[r2SCAN + T-matrix and Boltzmann transport] cubic BAs (#216), C_B, charge +1, no free-carrier scattering, 1e20 defects/cm³ (remark: this method missed its lab check on dopants that give free carriers): lattice thermal conductivity at 300 K (free paths limited by boundaries to 20 nm) = 23.9 W/(m K), lattice thermal conductivity at 300 K (free paths limited by boundaries to 100 nm) = 98.5 W/(m K), lattice thermal conductivity at 300 K (free paths limited by boundaries to 1000 nm) = 393 W/(m K)
[harmonic transition-state theory on rev-vdW-DF2] the reaction CH2* + O* → CH* + OH* on Mo(321) (remark: this method missed its lab check on barriers): log10 of the forward rate constant in s⁻¹ (200 °C, per site at unit coverages) = 3.6, log10 of the forward rate constant in s⁻¹ (300 °C, per site at unit coverages) = 5.2, log10 of the forward rate constant in s⁻¹ (400 °C, per site at unit coverages) = 6.3, log10 of the backward rate constant in s⁻¹ (300 °C, per site at unit coverages) = 6.1
[r2SCAN+rVV10] 5-fold site on the GaF3(01-12) surface, reaction Ga(hfac)3* → Ga vacancy + Ga(hfac)3(g) at a top Ga atom (originally bonded to 5 F), 2.01 nm² cell (remark: not checked against measurements; a state may be metastable; crowded by its periodic images): desorption energy of the etch product = 2.90 eV
[B2GP-PLYP-D3(BJ)//ωB97X-D3(BJ)] the gas-phase dissociative ionization e⁻ + CClI3 → CClI2⁺ + I + 2 e⁻ (remark: this method's mean absolute error is over its lab check's limit): thermochemical threshold energy at 0 K = 9.18 eV
[RPBE//r2SCAN+rVV10] ZnF2(110) slab, reaction ZnH2* → Zn vacancy + ZnH2(g) at a top Zn atom (originally bonded to 5 F), 1.65 nm² cell (remark: not checked against measurements; a state may be metastable): desorption energy of the etch product = 0.81 eV
[r²SCAN] a-InGaZnO (In:Ga:Zn = 2:1:1), O atom (bonded to 2 In, 1 Ga and 1 Zn; to 3 In and 1 Ga without the defect; 2.82 Å from the defect) at an O vacancy holding one H (charge +1; as H on metal; the missing O was bonded to 1 In, 1 Ga and 1 Zn; nearest metals Zn at 1.7 Å, In at 2.1 Å, Ga at 2.5 Å, Ga at 3.0 Å and Zn at 3.6 Å) (remark: not checked against measurements; a learned potential made the glass; includes a lasting rearrangement of the glass; without the cell's charged background, about 0.2 eV higher per unit of positive charge; with the core hole its sign may differ): initial-state O 1s binding-energy shift (relative to its element's mean in the defect-free film) = 0.39 eV, initial-state O 1s binding-energy shift (relative to the same atom without the defect) = 0.16 eV
[RPBE//rev-vdW-DF2] CH3N(CH2)CH2O adsorbed on Cu(111) (remark: the same calculation in rev-vdW-DF2 missed its lab check): formation energy (against CH4(g), NH3(g), H2O(g) and H2(g)) = 5.53 eV
[r2SCAN+rVV10] fully passivated Si(100)-2×1 with one OH on each dimer atom along one side of the row and one H on each along the other, band of the N-C stretch of CH3 bonded to N (mixed with the N-C stretch of CH2 bonded to C and N; skeletal bend at Hf bonded to three N and O; the higher in wavenumber of 2 such; 2 modes per cell) at the reacting site after the step O-H* + Hf(NEtMe)4 → O-Hf(NEtMe)3* + HNEtMe, 1.2 nm² cell (remark: the product may have lower forms): harmonic wavenumber of the band's lowest mode = 1142 cm-1, harmonic wavenumber of the band's highest mode = 1174 cm-1, harmonic wavenumber (as seen by a field normal to the surface) = 1159 cm-1, harmonic wavenumber (as seen by a field parallel to the surface) = 1164 cm-1
[r2SCAN+rVV10] shorted MIM capacitor with a wurtzite ZnO(0001) dielectric and Pt(111) electrodes, 8 cation planes thick, fcc Pt strained to fit the film, abrupt single-domain model, planes counted from the interface that the polarization points away from (remark: not checked against measurements): density of states at the Fermi level in cation plane 1 = 0.042 per eV per cation, density of states at the Fermi level in cation plane 2 = 0.0030 per eV per cation, density of states at the Fermi level in cation plane 3 = 0.00042 per eV per cation, density of states at the Fermi level in cation plane 4 = 0.00015 per eV per cation, density of states at the Fermi level in cation plane 5 = 0.00031 per eV per cation, density of states at the Fermi level in cation plane 6 = 0.0016 per eV per cation
[PBE0-D3(BJ)//ωB97X-D3(BJ)] the gas-phase dissociative ionization e⁻ + HfCl3(NHtBu) → HfCl3 + NHtBu⁺ (rearranged) + 2 e⁻ (remark: not checked against measurements): thermochemical threshold energy at 0 K = 9.38 eV
[HISS] interstitial F in a non-crystalline In-Ga-Zn mixed oxide (In:Ga:Zn = 5:1:3 by moles of metal), at a site where it rests at charge -1 as a fluoride ion, with F bonded to In at 2.23 Å, In at 2.23 Å, Zn at 2.38 Å, Fermi level at the conduction band minimum, against ½F2 (remark: a learned potential made the glass; not checked against measurements; one site in one model): formation energy (charge -1) = -3.34 eV
[r2SCAN+rVV10//rev-vdW-DF2] the reaction AlI* → Al* + I* on Al/Ir-terminated IrAl(110) (remark: this method puts whole depositions too far uphill): reaction energy (each species adsorbed separately) = 0.24 eV